With DFT-LDA, we obtain for a neutral Li-on-Zn antisite in LiZnP (F-43m) (24-atom cell) (remark: doubtful) a net spin moment of the cell of 0.326 μB and a largest spin moment on one atom of 0.021 μB.
Calculations on Sn4SiC4Ge (I-4, tetragonal) with DFT (PBE) (remark: doubtful) yield an electron effective mass of 0.08 electron masses.
Calculations on V3NbO8 (Pmm2, orthorhombic) with vdW-DF-cx yield a density of states within about 0.4 eV of the Fermi level of 0.332 states/eV per atom, a spin polarisation near the Fermi level of 68.38 % and a largest spin moment on one atom of 1.328 μB.
With DFT (PBE), we obtain for Nb6Si2CN3 (Amm2, orthorhombic) a formation energy of -0.39 eV per atom.